Calculations on rock-salt GaN co-doped with 16.7 at.% Zn and 16.7 at.% Si (cation basis) (0 GPa, Ga32Zn8Si8N48 quasirandom supercell, single configuration) with r²SCAN+rVV10 (remark: not checked against measurements) yield a unit-cell parameter a of 4.187 Å.

With r²SCAN+rVV10, we obtain for the band of the bend of SiH bonded to Ge and two Si (mixed with the bend of SiH bonded to three Si; 2 modes per cell) at the reacting site after the step Cl* + H* → HCl(g) (at two bonded surface atoms (Si-Cl and Ge-H)) on otherwise hydrogen-covered silicon (110) face (slab model with a cell area of 1.3 nm²) (remark: not checked against measurements; this method's intensities are noisy on Si and Ge, and weak ones by twofold or more; the product may have lower forms) an out-of-plane IR intensity per cell of 1.9 km/mol.

Calculations on gaseous MnH2 (name: manganese dihydride) with ωB97X-D3(BJ) yield a vibrational wavenumber in the harmonic approximation (mode 1 out of 4, lowest first) of 320 1/cm, a vibrational wavenumber in the harmonic approximation (mode 2 out of 4, lowest first) of 320 1/cm, a vibrational wavenumber in the harmonic approximation (mode 3 out of 4, lowest first) of 1612 1/cm and a vibrational wavenumber in the harmonic approximation (mode 4 out of 4, lowest first) of 1691 1/cm.

With r²SCAN on r²SCAN+rVV10 geometries, we obtain for La in place of Ba at the 180° domain wall on (100) in tetragonal BaTiO3 (with a and b clamped to SrTiO3, charge +1, defect at (0, 0, 0) of the non-polar parent's cell, one defect per 65 Å² of wall, wall moving held flat) (remark: not checked against measurements) a domain-wall motion barrier without the defect, for the same wall area of 0.312 eV.

With r²SCAN+rVV10, we obtain for one platinum atom on an unsupported, defect-free monolayer of 1T-PtSe2 (at the highest point of the minimum-energy path through the sheet) a perpendicular distance from the mid-plane of the sheet of 0.43 Å, a net atomic charge of Pt from Bader analysis of -0.02 e, a site-projected moment of Pt (Hirshfeld scheme) of 0.00 μB, a M_tot of 0 μB, a shortest Pt–Se distance d_min of 2.38 Å and a nearest-neighbour Pt-Pt distance of 2.58 Å.

Calculations on the reaction 25 NiSi(s) + Ni(acac)2(g) → 13 Ni2Si(s) + 2 SiO2(s) + 10 SiC(s) + 7 H2(g) (acac: acetylacetonate) with optB88-vdW//rev-vdW-DF2 (remark: this method missed its lab check, putting depositions too far uphill) yield an electronic energy change of the reaction, ΔE of -11.49 eV, a reaction free energy at 200 °C with each gas at 1 bar of -15.49 eV, a reaction free energy at 300 °C with each gas at 1 bar of -16.03 eV and a reaction free energy at 400 °C with each gas at 1 bar of -16.55 eV.

Calculations on a substitutional Cl atom in the topmost atomic layer of the stepped Mo(321) surface (chlorine relaxes away from the ideal site) with RPBE on rescaled rev-vdW-DF2 geometries (remark: the same calculation in rev-vdW-DF2 missed its lab check on pure metals) yield a substitution energy ΔE_sub (Cl source: HCl gas minus 0.5 H2, Mo sink: solid Mo) of -1.52 eV and a segregation energy E_seg with respect to the same type of site at a depth of 4.0 Å (negative if this site is favoured) of -5.88 eV.

With r2SCAN, we obtain for the 36 Zn atoms in amorphous In-Ga-Zn oxide (In:Ga:Zn = 2:1:3) (defect-free, quenched sample 2) (remark: not checked against measurements; a learned potential made the glass) an initial-state contribution to the zinc 1s binding-energy shift, averaged over the 26 atoms bonded to 4 O and referenced to the average of all zinc atoms of 0.02 eV and an initial-state contribution to the zinc 1s binding-energy shift, averaged over the 9 atoms bonded to 5 O and referenced to the average of all zinc atoms of 0.01 eV.

With optB88-vdW//rev-vdW-DF2, we obtain for the reaction cyclo[C(CF3)CHC(CF3)OSiHO]* → cyclo[C(CF3)CHC(CF3)OSiO]* + H* on Rh(111) (remark: not checked against measurements) a reaction energy at infinite separation of the adsorbed species of 0.22 eV.

Calculations on the reaction IrCl(CO)3* + Si* → Ir(CO)3* + SiCl* on Si-terminated IrSi(011) (axes b < a < c) with optB88-vdW//rev-vdW-DF2 (remark: the same calculation in rev-vdW-DF2 missed its lab check) yield an energy barrier measured from the isolated adsorbed reactants of 0.64 eV.

With HSE06 ΔSCF on r²SCAN+rVV10 geometries, we obtain for a surface O atom (bonded to 2 Ti, and to Mo of the adsorbate; 0.1 Å above the adsorbate-free surface's top heavy atom) beside the adsorbed product of the step MoO2Cl* → MoO2* + Cl* (earlier: MoO2Cl2 dissociates at its bond to Cl) on TiO2(101) (anatase, clean surface) (θ = 0.86 nm⁻²) (remark: its lab check passed, but had no case like this; the product may have lower forms) an O 1s core-level binding energy (CLBE, from the surface's pre-adsorption vacuum level, aligned to one measured peak) of 536.37 eV and an O 1s relative binding energy (substrate line set to zero) of 0.73 eV.

With HSE06-D3(BJ)//r²SCAN+rVV10, we obtain for tetrakis(ethylmethylamido)hafnium adsorbed on a full inhibitor layer of bis(dimethylamino)dimethylsilane (bound by SiMe2(NMe2)2 + H* → SiC4H12N* + C2H7N; 1.7 per nm²), less one molecule per cell, on amorphous HfO2 surface bearing 6.7 OH groups per nm² (1.19 nm² periodic slab model) (remark: not checked against measurements; crowded by its periodic images; one patch of a glass that a learned potential made) a molecular E_ads, negative for exothermic adsorption of -1.75 eV.

With LAK ΔSCF on r²SCAN geometries, we obtain for the O atom (of those within 4 Å) whose 1s level changes most at an O vacancy holding one H (charge -1; with two electrons trapped on metals) in amorphous In-Ga-Zn oxide (In:Ga:Zn = 10:1:1) (remark: not checked against measurements; a learned potential made the glass; most sites may ionize in a larger cell; some sites include a lasting rearrangement of the glass; most sites are probably less stable than at charge +1) an O 1s XPS BE shift variability between sites (1 SD, n = 9) of 0.36 eV.

With r2SCAN, we obtain for Bi-substituted InAs (F-43m, 3.12% Bi occupancy on the As site, 5.6×10²⁰ cm⁻³) (ordered neutral dopants, r2SCAN+rVV10 lattice parameters of the pristine host, spin-orbit coupling neglected) (remark: the same calculation in HSE06 missed its lab check) a computed shift in bandgap energy from the undoped to the doped crystal (host-like band edges) of -0.043 eV.

Calculations on Y-doped wurtzite Al0.83Sc0.17N with Y on 16.7% of cation sites (0 GPa, Al32Sc8Y8N48 quasirandom supercell, single configuration) with LDA yield an ε_⊥^S (static, E ⊥ c) of 10.38 and a c-axis static dielectric constant, strain-clamped of 13.63.

With optB88-vdW//rev-vdW-DF2, we obtain for cyclo[C(CH2CH3)CH2CH2CH2CH]* → cyclo[C(CH2CH3)CH2CH2CHCH]* + H* on the Si-terminated (111) surface of CoSi2 (remark: not checked against measurements) a reaction energy at infinite separation of the adsorbed species of -0.02 eV.